First-principles data

Q: What does r2SCAN+rVV10 give for the reaction Si-Si + H2 → Si-H + H-Si of one molecule with one Si-Si bond in amorphous SiC:H dielectric whose H atomic fraction is 42% (represented by Si40C44H60) (at one 2.49 Å bond picked for a low product, with the attacked Si bonded to 3 C and 1 Si, and the leaving Si to 1 H, 2 C and 1 Si at angles of 96°, 107° and 119° to the bond) (remark: this method missed its lab check on reaction energies; the glass is a bond-switching model)?
A: The free energy of reaction (each gas at 1 bar, 25 °C) is -0.31 eV, the free energy of reaction (each gas at 1 bar, 400 °C) is 0.19 eV and the free energy of reaction (each gas at 1 bar, 900 °C) is 0.87 eV.

Q: What does r2SCAN+rVV10 give for the reaction Hf(TMEDA)* + 4 Cl* → Hf vacancy + HfCl4(TMEDA)(g) (TMEDA = tetramethylethylenediamine) at a top Hf atom (originally bonded to 4 O and 3 Cl) on chlorinated (-111)-oriented slab of monoclinic HfO2 with 9.2 × 10¹⁴ chlorine atoms per cm² (1.31 nm² cell) (remark: not checked against measurements; includes the strain of a crowded layer; may include a rearrangement of the surface)?
A: The desorption energy of the etch product is 1.52 eV.

Task: estimate the RPBE//rev-vdW-DF2 result for SiN(ads) → N(ads) + Si(ads) on γ-TiAl(110) (Al-terminated) (remark: not checked against measurements).
Answer: reaction energy (each species adsorbed separately) -0.06 eV

Q: What does r2SCAN+rVV10//rev-vdW-DF2 give for the reaction CH3C(CH)(CH3)NH2* + O* → CH3C(C)(CH3)NH2* + OH* on Mo(110) (remark: the same calculation in rev-vdW-DF2 missed its lab check)?
A: The activation barrier from the separately adsorbed reactants is 1.34 eV.

Task: estimate the LAK + Boltzmann transport result for fcc Cu(111) with 12.4 O atoms per nm², deposited at random and annealed (mean of 2 samples, 89 Å² surface cell) (remark: the same calculation in r2SCAN missed its lab check; some of the deposited atoms didn't stay).
Answer: diffuseness 1 - p of electron scattering (share of drift momentum lost, 0 if specular) 0.738 and added resistivity times thickness per surface of a thick film 8.67 μΩ cm nm

Q: What does harmonic transition-state theory on RPBE//rev-vdW-DF2 give for the surface reaction SiHCl3(ads) → SiCl3(ads) + H(ads) on Ni/Si-terminated NiSi(111) with 2.6 Si adatoms per nm² (1.16 nm² cell) (remark: may be too fast, as any rise to the separated fragments isn't counted; the reactant is unbound in this method, so this means little)?
A: The log10 of the forward rate constant in s⁻¹ (200 °C) is 4.3, the log10 of the forward rate constant in s⁻¹ (300 °C) is 5.6 and the log10 of the forward rate constant in s⁻¹ (400 °C) is 6.5.

Q: What does B2GP-PLYP-D3(BJ)//ωB97X-D3(BJ) give for gaseous MoClBr4⁺ (singlet, cation of: tetrabromochloromolybdenum) (remark: a ground state's spin is unsure)?
A: The electronic energy of the triplet relative to the singlet is 0.73 eV.

Task: estimate the r2SCAN+rVV10 result for rocksalt-structured ZnO with substitutional Mg at a cation fraction of 25% (stress-free, one quasi-random Zn36Mg12O48 cell).
Answer: mean Bader charge of Zn 1.33 e, mean Bader charge of Mg 1.75 e and mean Bader charge of O -1.43 e

Q: What does BEEF-vdW on rescaled rev-vdW-DF2 geometries give for inward diffusion of O at the Ru/Si-terminated CsCl-type RuSi(110) surface (1.4 O atoms/nm², from its most stable site up to 2.15 Å deep to that 2.15 to 4.3 Å deep) (remark: not checked against measurements)?
A: The overall barrier (without zero-point energy) is 0.76 eV.

Q: What does hybrid DFT (HSE06) give for interstitial H in amorphous InGaZnO4 of low density (4.75 g/cm³) (remark: a learned potential made the glass; not checked against measurements)?
A: The standard deviation over sites of the lowest single-hop barrier (charge +1, the proton moves to another O) is 0.27 eV.

Task: estimate the r2SCAN+rVV10 result for polar o-ZrO2 co-doped on the cation sublattice with Ga (3.12%) and Ta (3.12%) (stress-free, one quasi-random Zr30GaTaO64 cell).
Answer: mean Born effective charge of Ga 3.69 e, mean Born effective charge of Zr 5.37 e, mean Born effective charge of Ta 6.33 e and mean Born effective charge of O -2.67 e

Q: What does RPBE + transition-state theory with r2SCAN vibrations give for the point defect Ta_i in Al3Ta (space group I4/mmm) (D022 structure) (remark: the same calculation in r2SCAN missed its lab check on diffusion in compounds; its lowest form is Ta on Al's site plus Al interstitial)?
A: The log10 of the defect's own diffusion coefficient in cm²/s at 300 °C (along c) is -19.9.

Q: What does TASK give for the Si-O• defect near the SiO2/Si(001) interface in interface model 3 (5.4 Å into the amorphous SiO2 from interface 1) (remark: one site in one model; shallow levels aren't counted)?
A: The stable charge across the gap of Si is -1 e.

Task: estimate the HSE06 on r2SCAN geometries result for an O atom (bonded to 3 Zn; to 1 In and 3 Zn without the defect; 1.92 Å from the defect) at interstitial H (charge -1; as a hydroxyl; nearest metals Zn at 2.2 Å, In at 2.6 Å, Zn at 2.9 Å, In at 3.1 Å and In at 3.1 Å) in amorphous In-Zn oxide (In:Zn = 2:1) (remark: such values missed their lab check; a learned potential made the glass; the structure isn't a minimum in HSE06; it may ionize in a larger cell; metals trap two of the electrons, and in HSE06 such forms are almost never as stable as charge +1; includes a lasting rearrangement of the glass).
Answer: quadrupole coupling C_Q of ¹⁷O 3.53 MHz

Q: What does CCSD(T) with measured sublimation enthalpies and rev-vdW-DF2's formation energy of the solid give for the reaction Pt(acac)2(g) + SiH4(g) → PtSi(s) + 2 CH3C(O)CHCCH2(g) + H2(g) + 2 H2O(g) (acac: acetylacetonate)?
A: The reaction enthalpy at 298 K is 0.07 eV.

Q: What does vdW-DF2 give for PCl3 on O-precovered Ir(111) (quarter monolayer, fcc hollows, 2×2 periodicity) (coverage 0.98 per nm², intact) (remark: not checked against measurements; at best metastable, as a reacted form is lower in r2SCAN+rVV10)?
A: The adsorption energy (negative if bound) is -1.23 eV.